Computed values

## wurtzite GaN, Al-N pair (Al(Ga)–N(i)), charge 0, spin 1/2, about C1 symmetry, nucleus: Ga with 4 N at 1.91 to 1.95 Å, 2.49 Å from the atom with the most spin
DD-PBE0 on HSE06 geometries results
remark: the isotropic part lacks core polarization
⁶⁹Ga isotropic hyperfine coupling: 176 MHz
dipolar hyperfine coupling T(⁶⁹Ga) (A∥ = A_iso + 2T): 20.1 MHz